DFT results

| Formula | Space group | System | Theory | Result |
|---|---|---|---|---|
| Cu4ZnCdO8 (copper zinc cadmium oxide) | #216 | - | PBEsol | computed band gap 0.0 eV |
| FeRhAl2 | P4/mmm | (110) surface, 8.2 Å film | r2SCAN | surface energy 1.9 J/m2 |
| Y5SbBi4 | I4/m | - | PBEsol | density of states within about 0.2 eV of the Fermi level 0.159 states/eV per atom |
| Ta4Hf3VC6 | P1 | - | r2SCAN | density of states within about 0.4 eV of the Fermi level 0.351 states/eV per atom; energy of mixing from Ta2V2C3 and Ta2Hf2C3 in the C2/m structure 32.18 meV/atom |